{"formula": "hexagonal GePbC2", "sg": "No. 187", "xc": "rev-vdW-DF2", "remark": "without LO-TO splitting", "highest optical phonon frequency at Γ [cm^-1]": 769}
{"formula": "CrAsSe4", "case": "sheet, +1.5% biaxial strain in its plane", "xc": "DFT (PBEsol)", "calculated energy band gap [eV]": 0.00}